DFT results

Task: estimate the r2SCAN+rVV10 result for the etch step (*C)2(*CH)CH + HCl(g) → (*C)(*CH)CHCl + *CH (HCl breaking the C-C back bond) on diamond(100)-(2×1), with one H on each dimer atom (1.01 nm² cell) (remark: charges from the smooth valence density).
Answer: Bader charge of the reacting Cl atom at the transition state -0.50 e and Bader charge of the reacting H atom at the transition state 0.06 e